compound  space group  method  valence-band separation E$_{v1}$ − E$_{v2}$ within the VBM spin channel [eV]
BaMnS$_3$  Pnma  DFT-r2SCAN  0.03